{"formula": "low-density amorphous InGaZnO4 (4.75 g/cm³)", "case": "In atom (bonded to 6 O at 2.08 to 2.31 Å), quenched structure 7, no defects", "xc": "r2SCAN", "remark": "such values missed their lab check, which had only other elements; a learned potential made the glass", "¹¹⁵In quadrupole coupling C_Q (eQV_zz/h) [MHz]": 144, "EFG tensor asymmetry": 0.77}